Simulation summary

## hexagonal ZnO (P6_3mc), N_O at a perfect a-type screw dislocation in the basal plane, Burgers vector 1/3⟨11-20⟩, line along ⟨11-20⟩, core structure: shuffle set, in the middle of a six-membered ring, one defect per 12.9 Å of line
r2SCAN meta-GGA results
distance from N to its nearest atom (in the bulk, charge 0): 1.95 Å
Löwdin charge of N (in the bulk, charge 0): -1.40 e
Hirshfeld moment of N (in the bulk, charge 0): 0.48 μB
relaxation volume (in the bulk, charge 0): 0.2 Å³